Relaxed structures from a DFT study of a free-standing (001) film of 6 cation layers cut from monoclinic (P21/c) ZrO2; 2×1 cell, bare, doped with 2 In for Zr and 1 O vacancy per 54 Å² cell

They can include metastable forms, forms that only their symmetry keeps from distorting, and reference structures, such as a clean host or a free molecule. Many lattices were held, and may come from another functional. Learned potentials proposed many of the starting structures, and made any amorphous part.

A film (2 In, 47 O and 22 Zr atoms), relaxed in r2SCAN+rVV10:
71
Lattice="10.2594 0 0 0 5.2336 0 0 0 29.4" pbc="T T F"
O 9.258 1.489 7.016
O 6.891 4.337 7.061
O 4.03 4.375 7.089
O 1.067 4.096 7.234
Zr 8.067 0.344 8.035
Zr 5.506 3.388 8.036
Zr 0.11 2.683 8.168
Zr 2.567 4.864 8.306
O 6.712 1.751 8.612
O 1.66 1.49 8.662
O 8.997 3.991 9.167
O 3.909 3.615 9.488
O 3.874 0.944 9.631
O 9.145 1.343 9.692
O 6.368 4.09 9.802
O 1.261 3.834 9.895
Zr 2.631 2.3 10.542
Zr 7.618 2.493 10.504
Zr 10.007 5.002 10.868
Zr 4.826 4.983 10.953
O 1.265 1.047 11.394
O 6.381 1.154 11.363
O 8.442 3.912 11.83
O 3.293 3.855 11.982
O 3.704 1.28 12.248
O 8.819 1.312 12.225
O 0.572 4.149 12.654
O 5.763 4.115 12.666
Zr 2.146 0.181 13.193
Zr 7.297 0.232 13.156
Zr 9.561 2.804 13.527
Zr 4.408 2.827 13.587
O 0.898 1.564 14.011
O 6.009 1.556 14.023
O 8.015 3.937 14.491
O 2.867 3.945 14.577
O 8.412 1.276 14.838
O 3.283 1.284 14.886
O 0.138 3.611 15.336
O 5.269 3.66 15.374
Zr 6.871 2.394 15.801
Zr 1.722 2.364 15.851
Zr 3.989 5.006 16.235
Zr 9.143 4.984 16.166
O 0.497 0.957 16.633
O 5.571 1.069 16.687
O 7.58 3.907 17.132
O 2.476 3.872 17.188
O 7.985 1.333 17.472
O 2.843 1.302 17.575
O 10.009 4.106 17.931
O 4.844 4.216 18.075
Zr 1.305 0.111 18.511
Zr 6.44 0.271 18.456
Zr 8.708 2.836 18.804
Zr 3.55 2.842 18.898
O 10.194 1.399 19.263
O 5.102 1.475 19.465
O 7.24 4.068 19.712
O 1.995 3.819 19.772
O 7.598 1.45 20.205
O 2.482 1.262 20.268
O 9.63 3.715 20.58
O 4.488 3.665 20.778
In 0.81 2.306 20.997
In 4.119 0.384 21.121
Zr 6.255 2.758 21.275
Zr 8.545 5.177 21.352
O 9.951 1.036 22.169
O 5.417 1.33 22.326
O 7.319 3.994 22.384

A film (2 In, 47 O and 22 Zr atoms), relaxed in r2SCAN+rVV10:
71
Lattice="10.2594 0 0 0 5.2336 0 0 0 29.4" pbc="T T F"
O 9.211 1.481 7.006
O 6.849 4.332 7.046
O 3.988 4.371 7.077
O 1.026 4.084 7.22
Zr 8.02 0.338 8.026
Zr 5.464 3.384 8.021
Zr 0.066 2.676 8.155
Zr 2.523 4.856 8.294
O 6.665 1.747 8.603
O 1.611 1.479 8.654
O 8.955 3.986 9.153
O 3.867 3.606 9.476
O 3.828 0.936 9.62
O 9.098 1.339 9.683
O 6.327 4.09 9.785
O 1.219 3.827 9.881
Zr 2.587 2.293 10.531
Zr 7.572 2.488 10.494
Zr 4.782 4.974 10.94
Zr 9.967 4.996 10.854
O 1.222 1.042 11.385
O 6.334 1.149 11.354
O 8.403 3.905 11.816
O 3.252 3.845 11.971
O 3.66 1.268 12.239
O 8.775 1.305 12.217
O 0.533 4.14 12.634
O 5.727 4.097 12.643
Zr 7.252 0.224 13.142
Zr 2.102 0.173 13.187
Zr 9.521 2.799 13.513
Zr 4.371 2.817 13.571
O 5.959 1.536 14.018
O 0.86 1.562 14
O 7.976 3.928 14.475
O 2.832 3.935 14.569
O 8.361 1.267 14.832
O 3.242 1.275 14.885
O 0.113 3.634 15.304
O 5.237 3.654 15.345
Zr 1.69 2.375 15.838
Zr 6.818 2.371 15.804
Zr 9.082 4.964 16.139
Zr 3.966 4.996 16.23
O 0.402 1.002 16.606
O 5.547 1.041 16.693
O 7.565 3.868 17.117
O 2.432 3.879 17.185
O 7.949 1.287 17.485
O 2.779 1.337 17.581
O 10.003 4.05 17.903
O 4.861 4.155 18.007
Zr 1.234 0.144 18.416
Zr 6.409 0.216 18.484
Zr 8.711 2.771 18.792
Zr 3.525 2.913 18.937
O 10.156 1.337 19.333
O 5.015 1.422 19.428
O 7.269 3.96 19.698
O 2.327 4.376 19.788
O 7.544 1.311 20.198
O 2.447 1.756 20.479
O 9.703 3.648 20.592
O 4.61 3.683 20.687
In 3.852 0.312 20.991
In 0.587 2.07 21.22
Zr 6.157 2.565 21.259
Zr 8.42 4.975 21.373
O 5.218 1.179 22.241
O 9.732 0.846 22.344
O 7.288 3.755 22.394

A film (2 In, 47 O and 22 Zr atoms), relaxed in r2SCAN+rVV10:
71
Lattice="10.2594 0 0 0 5.2336 0 0 0 29.4" pbc="T T F"
O 9.234 1.472 7.003
O 6.868 4.323 7.043
O 4.006 4.358 7.071
O 1.043 4.079 7.219
Zr 8.042 0.329 8.022
Zr 5.484 3.373 8.018
Zr 0.086 2.667 8.153
Zr 2.544 4.849 8.289
O 1.634 1.474 8.648
O 6.689 1.739 8.597
O 8.975 3.976 9.152
O 3.888 3.602 9.47
O 3.853 0.932 9.606
O 9.122 1.328 9.678
O 6.348 4.081 9.781
O 1.238 3.82 9.881
Zr 2.61 2.286 10.521
Zr 7.597 2.482 10.487
Zr 4.805 4.973 10.933
Zr 9.987 4.989 10.852
O 6.359 1.143 11.344
O 1.246 1.034 11.377
O 8.421 3.902 11.812
O 3.271 3.845 11.962
O 3.685 1.269 12.22
O 8.797 1.304 12.21
O 0.547 4.141 12.645
O 5.744 4.101 12.642
Zr 7.276 0.219 13.137
Zr 2.128 0.17 13.172
Zr 9.533 2.794 13.515
Zr 4.39 2.813 13.561
O 5.989 1.542 14.003
O 0.875 1.553 13.994
O 7.993 3.929 14.47
O 2.845 3.929 14.555
O 3.266 1.268 14.848
O 8.39 1.268 14.822
O 0.107 3.594 15.34
O 5.246 3.641 15.349
Zr 1.706 2.353 15.818
Zr 6.846 2.376 15.787
Zr 3.976 4.996 16.209
Zr 9.118 4.983 16.151
O 0.478 0.951 16.619
O 5.56 1.043 16.669
O 7.553 3.908 17.098
O 2.429 3.874 17.163
O 2.831 1.3 17.518
O 7.968 1.332 17.463
O 4.792 4.202 18.043
O 9.941 4.16 17.963
Zr 1.312 0.093 18.456
Zr 6.438 0.235 18.458
Zr 8.619 2.856 18.803
Zr 3.539 2.821 18.869
O 10.245 1.493 19.247
O 5.058 1.426 19.43
O 7.064 3.917 19.628
O 1.959 3.808 19.739
O 2.42 1.226 20.202
O 7.578 1.346 20.185
O 9.555 3.638 20.595
O 4.398 3.583 20.752
Zr 0.727 2.295 20.902
In 4.067 0.309 21.059
Zr 6.203 2.667 21.247
In 8.48 5.171 21.541
O 10.106 1.06 22.105
O 5.288 1.274 22.308
O 7.189 3.871 22.397

A film (2 In, 47 O and 22 Zr atoms), relaxed in r2SCAN+rVV10:
71
Lattice="10.2594 0 0 0 5.2336 0 0 0 29.5" pbc="T T F"
O 9.192 1.516 7.021
O 6.837 4.366 7.05
O 3.977 4.424 7.083
O 1.017 4.108 7.226
Zr 7.998 0.376 8.04
Zr 5.448 3.423 8.023
Zr 0.046 2.712 8.168
Zr 2.507 4.892 8.301
O 6.641 1.783 8.618
O 1.583 1.507 8.672
O 8.939 4.026 9.159
O 3.848 3.635 9.475
O 3.804 0.969 9.633
O 9.072 1.377 9.701
O 6.311 4.135 9.786
O 1.2 3.863 9.892
Zr 2.564 2.326 10.542
Zr 7.546 2.526 10.509
Zr 4.763 5.006 10.946
Zr 9.947 5.032 10.864
O 1.195 1.083 11.408
O 6.306 1.192 11.381
O 8.39 3.94 11.82
O 3.239 3.875 11.964
O 8.749 1.338 12.235
O 3.637 1.295 12.255
O 5.72 4.114 12.638
O 0.518 4.164 12.647
Zr 2.083 0.198 13.201
Zr 7.23 0.255 13.161
Zr 9.506 2.826 13.528
Zr 4.358 2.846 13.571
O 0.829 1.569 14.043
O 5.923 1.539 14.074
O 2.829 3.956 14.543
O 7.971 3.957 14.471
O 8.335 1.302 14.842
O 3.221 1.307 14.914
O 0.089 3.658 15.342
O 5.234 3.708 15.327
Zr 6.804 2.42 15.834
Zr 1.666 2.407 15.857
Zr 3.989 5.041 16.228
Zr 9.057 5.014 16.155
O 0.378 1.044 16.692
O 5.52 1.131 16.796
O 2.397 3.976 17.089
O 7.469 4.012 17.058
O 7.962 1.334 17.463
O 2.75 1.389 17.634
O 9.921 4.122 17.997
O 4.896 4.181 17.993
Zr 1.269 0.032 18.369
Zr 6.498 0.125 18.433
In 8.821 2.622 18.88
In 3.633 2.854 18.9
O 4.924 1.245 19.614
O 0.236 1.391 19.586
O 7.275 3.844 19.785
O 2.435 4.391 19.808
O 7.583 1.179 20.158
O 4.586 3.533 20.961
O 9.873 3.706 20.954
Zr 3.951 0.212 21.085
Zr 6.232 2.45 21.256
Zr 0.564 2 21.442
Zr 8.332 4.859 21.443
O 2.432 1.391 21.67
O 5.499 0.851 22.181
O 9.524 0.95 22.398
O 7.305 3.572 22.479

A film (2 In, 47 O and 22 Zr atoms), relaxed in r2SCAN+rVV10:
71
Lattice="10.2594 0 0 0 5.2336 0 0 0 29.5" pbc="T T F"
O 9.198 1.596 7.007
O 6.845 4.451 7.033
O 3.984 4.493 7.06
O 1.023 4.192 7.205
Zr 8.005 0.456 8.027
Zr 5.458 3.503 8.006
Zr 0.057 2.793 8.148
Zr 2.517 4.972 8.278
O 1.599 1.59 8.645
O 6.652 1.867 8.607
O 8.951 4.106 9.145
O 3.863 3.721 9.455
O 3.822 1.052 9.603
O 9.084 1.459 9.684
O 6.326 4.223 9.767
O 1.214 3.944 9.866
Zr 2.582 2.409 10.515
Zr 7.56 2.611 10.494
Zr 9.962 5.113 10.842
Zr 4.778 5.093 10.924
O 1.217 1.159 11.376
O 6.315 1.282 11.37
O 8.401 4.027 11.807
O 3.256 3.961 11.943
O 3.655 1.38 12.219
O 8.759 1.426 12.217
O 0.535 4.245 12.613
O 5.736 4.199 12.619
Zr 7.239 0.347 13.148
Zr 2.103 0.278 13.165
Zr 9.509 2.924 13.504
Zr 4.387 2.92 13.55
O 0.841 1.664 13.992
O 5.937 1.615 14.075
O 2.843 4.026 14.517
O 7.972 4.042 14.464
O 8.346 1.393 14.825
O 3.233 1.371 14.853
O 0.109 3.779 15.293
O 5.244 3.775 15.317
Zr 1.683 2.504 15.772
Zr 6.838 2.505 15.854
Zr 9.032 5.098 16.14
Zr 4.02 5.12 16.202
O 0.357 1.165 16.627
O 5.53 1.212 16.786
O 7.421 4.161 17.026
O 2.42 4.03 17.067
O 2.766 1.462 17.506
O 7.998 1.494 17.491
O 9.91 4.179 17.932
O 4.85 4.261 18.004
Zr 1.25 0.141 18.188
Zr 6.514 0.215 18.409
In 3.586 2.884 18.832
In 8.971 2.701 19.11
O 4.837 1.247 19.593
O 0.427 1.396 19.668
O 7.049 3.895 19.827
O 2.313 4.564 19.806
O 7.602 1.242 20.077
O 9.608 4.003 20.764
O 4.324 3.317 21.014
Zr 3.975 0.035 21.1
Zr 6.152 2.41 21.111
Zr 0.652 0.249 21.323
Zr 7.89 4.931 21.613
O 5.819 0.557 21.956
O 2.457 0.584 22.169
O 9.392 0.749 22.42
O 7.161 3.325 22.493

A film (2 In, 47 O and 22 Zr atoms), relaxed in r2SCAN+rVV10:
71
Lattice="10.2594 0 0 0 5.2336 0 0 0 29.4" pbc="T T F"
O 9.213 1.519 6.979
O 3.997 4.416 7.034
O 6.859 4.371 7.007
O 1.035 4.117 7.181
Zr 8.02 0.378 8
Zr 5.471 3.424 7.979
Zr 0.07 2.715 8.123
Zr 2.53 4.896 8.252
O 1.614 1.516 8.618
O 6.667 1.789 8.575
O 8.963 4.028 9.121
O 3.876 3.646 9.428
O 3.836 0.978 9.577
O 9.099 1.381 9.657
O 6.338 4.141 9.74
O 1.227 3.868 9.842
Zr 2.595 2.334 10.489
Zr 7.574 2.534 10.465
Zr 9.976 5.036 10.818
Zr 4.792 5.018 10.896
O 1.229 1.084 11.348
O 6.339 1.195 11.332
O 8.415 3.947 11.785
O 3.268 3.886 11.914
O 3.669 1.308 12.195
O 8.779 1.345 12.194
O 5.749 4.123 12.589
O 0.547 4.171 12.594
Zr 2.115 0.209 13.144
Zr 7.261 0.257 13.115
Zr 9.537 2.836 13.483
Zr 4.385 2.857 13.521
O 0.858 1.582 13.973
O 5.958 1.552 14.011
O 2.866 3.974 14.49
O 7.991 3.964 14.45
O 3.255 1.313 14.842
O 8.367 1.305 14.807
O 0.13 3.682 15.279
O 5.273 3.707 15.287
Zr 1.7 2.398 15.81
Zr 6.828 2.42 15.765
Zr 9.121 5.018 16.115
Zr 3.981 5.042 16.176
O 0.381 1.077 16.617
O 5.574 1.104 16.719
O 2.464 3.917 17.04
O 7.565 3.922 17.106
O 7.994 1.325 17.457
O 2.839 1.356 17.529
O 9.943 4.06 17.928
O 4.923 4.178 17.956
In 1.325 0.052 18.33
Zr 6.458 0.156 18.387
Zr 8.766 2.746 18.76
In 3.582 2.864 18.816
O 4.932 1.265 19.544
O 0.087 1.417 19.452
O 7.258 3.865 19.715
O 2.399 4.306 19.844
O 7.557 1.226 20.111
O 9.7 3.641 20.707
O 4.607 3.56 20.904
Zr 3.922 0.214 20.975
Zr 0.556 2.03 21.25
Zr 6.201 2.458 21.23
Zr 8.306 4.9 21.369
O 2.426 1.461 21.452
O 5.444 0.875 22.134
O 9.61 0.909 22.271
O 7.308 3.606 22.421

A film (2 In, 47 O and 22 Zr atoms), relaxed in r2SCAN+rVV10:
71
Lattice="10.2594 0 0 0 5.2336 0 0 0 29.3" pbc="T T F"
O 8.337 0.811 7.044
O 0.376 3.214 6.989
O 3.237 3.151 7.128
O 6.116 3.68 7.278
Zr 9.578 1.935 8.038
Zr 1.749 4.144 8.003
Zr 7.226 4.934 8.245
Zr 4.719 2.807 8.378
O 0.682 0.562 8.69
O 5.802 1.036 8.857
O 8.456 3.406 9.046
O 3.361 4.124 9.492
O 8.558 0.886 9.715
O 3.48 1.577 9.682
O 0.84 3.361 9.726
O 5.963 3.711 10.062
Zr 4.654 0.198 10.626
Zr 7.578 2.449 10.705
Zr 10.103 5.075 10.687
Zr 2.449 2.749 10.962
O 1.31 1 11.388
O 6.338 0.944 11.489
O 8.56 3.942 11.79
O 3.742 4.093 12.043
O 3.641 1.442 12.242
O 8.979 1.419 12.169
O 0.955 3.898 12.361
Zr 2.251 0.217 13.24
In 7.458 0.318 13.205
Zr 9.701 2.884 13.499
In 4.538 2.814 13.646
O 6.356 1.919 13.933
O 0.994 1.573 14.072
O 8.279 4.13 14.451
O 2.995 4.018 14.592
O 3.399 1.345 14.835
O 8.663 1.547 14.94
O 5.587 4.056 15.104
O 0.402 3.895 15.195
Zr 1.912 2.555 15.814
Zr 7.067 2.643 15.792
Zr 9.369 5.19 16.15
Zr 4.236 5.177 16.162
O 5.769 1.297 16.663
O 0.551 1.34 16.801
O 7.839 4.143 17.048
O 2.675 4.088 17.156
O 3.065 1.515 17.396
O 8.159 1.507 17.529
O 0.033 4.199 17.927
O 5.17 4.266 17.862
Zr 1.566 0.377 18.425
Zr 6.645 0.379 18.443
Zr 9.081 2.858 18.82
Zr 3.766 3.075 18.811
O 5.122 1.522 19.436
O 0.008 1.218 19.605
O 7.555 4.025 19.593
O 2.54 4.435 19.748
O 2.481 1.775 19.882
O 7.648 1.37 20.167
O 4.796 3.923 20.618
O 9.978 3.607 20.707
Zr 3.838 0.519 21.043
Zr 6.31 2.698 21.148
Zr 0.889 1.968 21.347
Zr 8.626 5.037 21.261
O 5.315 1.332 22.11
O 2.366 0.972 22.272
O 9.749 1.031 22.311
O 7.421 3.903 22.279

A film (2 In, 47 O and 22 Zr atoms), relaxed in r2SCAN+rVV10:
71
Lattice="10.2594 0 0 0 5.2336 0 0 0 29.3" pbc="T T F"
O 9.027 1.585 7.014
O 3.837 4.444 7.029
O 6.688 4.453 7.053
O 0.877 4.163 7.172
Zr 5.307 3.488 8.02
Zr 7.843 0.453 8.052
Zr 10.156 2.791 8.133
Zr 2.376 4.95 8.242
O 1.418 1.559 8.643
O 6.501 1.868 8.641
O 8.797 4.093 9.147
O 3.713 3.708 9.426
O 3.681 1.037 9.534
O 8.928 1.447 9.708
O 1.056 3.94 9.825
O 6.18 4.235 9.797
Zr 2.412 2.389 10.457
Zr 7.426 2.627 10.519
Zr 9.819 5.096 10.839
Zr 4.622 5.117 10.917
O 1.04 1.157 11.411
O 6.129 1.389 11.442
O 3.076 3.974 11.845
O 8.232 4.076 11.824
O 3.462 1.337 12.081
O 8.606 1.474 12.257
O 0.421 4.162 12.561
O 5.529 4.429 12.781
Zr 1.988 0.21 13.115
Zr 7.114 0.406 13.22
In 4.303 2.778 13.341
Zr 9.389 2.93 13.54
O 0.654 1.543 14.101
O 5.934 1.857 14.229
O 2.939 3.911 14.517
O 7.947 4.139 14.48
O 3.097 1.284 14.658
O 8.322 1.428 14.955
O 0.203 3.864 15.211
Zr 1.684 2.438 15.705
In 3.939 5.091 15.995
Zr 6.757 2.303 16.08
Zr 9.13 5.08 16.135
O 5.727 0.626 16.619
O 0.248 1.366 16.968
O 7.819 3.802 17.044
O 2.508 3.89 17.107
O 2.843 1.315 17.238
O 5.213 3.435 17.234
O 7.902 1.168 17.599
O 10.199 4.05 17.851
Zr 1.475 0.105 18.344
Zr 6.456 4.997 18.449
Zr 9.221 2.488 18.62
Zr 3.682 2.787 18.574
O 4.996 1.22 19.213
O 7.632 3.493 19.467
O 10.165 0.795 19.637
O 2.561 4.171 19.621
O 2.408 1.546 19.778
O 5.072 3.877 19.992
O 7.4 0.765 20.18
O 10.023 3.235 20.568
Zr 3.762 0.263 20.83
Zr 6.285 2.367 20.881
Zr 8.617 4.625 21.146
Zr 0.787 1.567 21.332
O 5.024 1.32 21.93
O 2.272 0.489 22.104
O 7.35 3.495 22.112
O 9.627 0.655 22.286

A film (2 In, 47 O and 22 Zr atoms), relaxed in r2SCAN+rVV10:
71
Lattice="10.2594 0 0 0 5.2336 0 0 0 29.4" pbc="T T F"
O 6.577 4.123 7.021
O 3.73 4.219 7.062
O 8.831 1.141 7.154
O 0.921 3.383 7.231
Zr 5.182 3.173 7.97
Zr 7.58 0.083 8.213
Zr 9.963 2.285 8.286
Zr 2.224 4.432 8.298
O 6.288 1.587 8.764
O 0.935 0.78 9.046
O 8.736 3.78 9.109
O 3.562 3.204 9.393
O 3.422 0.547 9.639
O 6.051 4.04 9.688
O 8.648 1.145 9.873
O 0.987 3.419 9.888
Zr 2.31 1.912 10.629
Zr 7.18 2.403 10.657
Zr 9.916 4.824 10.693
Zr 4.47 4.653 10.961
O 5.855 1.011 11.504
O 0.761 1.042 11.728
O 8.274 3.981 11.713
O 3.251 3.262 11.88
O 3.285 0.734 12.28
O 8.218 1.494 12.354
O 5.754 3.639 12.453
O 0.464 3.875 12.458
Zr 6.996 0.038 13.102
Zr 1.623 0.036 13.437
Zr 4.316 2.363 13.468
Zr 9.333 2.767 13.458
O 5.503 0.733 14.257
O 2.889 3.768 14.332
O 0.467 1.497 14.386
O 8.112 4.114 14.414
O 2.927 1.22 14.797
O 8.203 1.51 14.942
O 0.383 4.142 15.084
O 5.163 3.147 15.253
In 4.224 5.026 15.716
Zr 1.77 2.657 15.793
Zr 9.335 0.189 16.04
In 7.023 2.875 15.986
O 2.597 4.244 17.009
O 7.754 4.567 16.967
O 0.289 1.653 17.059
O 2.957 1.738 17.323
O 5.16 4.62 17.587
O 7.827 1.807 17.684
O 0.042 4.323 17.843
Zr 1.649 0.441 18.34
Zr 6.708 0.264 18.62
Zr 3.844 3.233 18.555
Zr 9.367 2.789 18.758
O 5.274 1.821 19.212
O 7.866 4.018 19.52
O 2.774 4.589 19.611
O 0.141 1.129 19.712
O 2.621 1.97 19.83
O 5.319 4.42 20.206
O 7.734 1.33 20.297
O 10.225 3.594 20.632
Zr 4.005 0.735 20.853
Zr 6.507 2.892 20.982
Zr 8.901 5.08 21.218
Zr 1.069 1.967 21.386
O 5.229 1.812 21.965
O 2.53 0.856 22.151
O 7.617 3.985 22.196
O 9.939 1.047 22.379

A film (2 In, 47 O and 22 Zr atoms), relaxed in r2SCAN+rVV10:
71
Lattice="10.2594 0 0 0 5.2336 0 0 0 29.4" pbc="T T F"
O 6.258 4.695 6.975
O 3.311 4.691 7.146
O 8.572 1.736 7.198
O 0.458 4.188 7.353
Zr 4.867 3.769 7.946
Zr 7.299 0.633 8.193
Zr 9.641 2.912 8.359
Zr 1.865 5.081 8.433
O 5.969 2.143 8.672
O 0.798 1.59 9.038
O 8.358 4.322 9.218
O 3.177 1.179 9.623
O 3.298 3.834 9.598
O 5.763 4.646 9.586
O 8.331 1.636 9.9
O 0.688 4.104 10.012
Zr 6.785 2.941 10.549
Zr 1.994 2.53 10.617
Zr 4.216 0.033 10.967
Zr 9.377 0.066 10.98
O 5.701 1.45 11.504
O 0.592 1.465 11.785
O 8.155 3.856 11.779
O 5.565 3.999 12.081
O 3.091 1.437 12.152
O 2.883 4.088 12.291
O 8.398 1.233 12.501
O 0.187 4.255 12.635
In 6.745 0.188 13.159
Zr 1.581 0.356 13.213
In 4.356 2.708 13.253
Zr 9.233 2.816 13.531
O 5.507 1.357 14.392
O 7.868 4.158 14.425
O 0.283 1.34 14.506
O 2.837 1.303 14.792
O 5.101 3.962 14.828
O 8.083 1.658 15.126
O 0.169 3.801 15.217
Zr 6.583 2.886 15.842
Zr 9.097 0.088 15.928
Zr 4.3 0.273 15.926
Zr 1.442 2.409 16.05
O 2.746 4.058 16.395
O 5.527 1.533 16.946
O 8.012 3.885 16.959
O 0.443 0.858 17.102
O 3.03 1.335 17.453
O 5.504 4.055 17.465
O 8.278 1.009 17.755
O 0.701 3.246 17.916
Zr 1.921 4.885 18.176
Zr 4.476 2.451 18.62
Zr 7.114 4.793 18.645
Zr 9.725 1.914 18.91
O 3.383 4.125 19.245
O 5.786 1.042 19.439
O 8.331 3.332 19.542
O 0.693 0.355 19.755
O 3.314 1.563 20.173
O 5.758 3.605 20.182
O 8.29 0.665 20.343
O 0.381 2.792 20.746
Zr 4.472 5.204 20.904
Zr 6.954 2.113 21.084
Zr 9.375 4.319 21.291
Zr 1.587 1.198 21.435
O 5.735 0.975 22.084
O 2.906 5.064 22.069
O 8.026 3.296 22.254
O 0.148 0.307 22.425
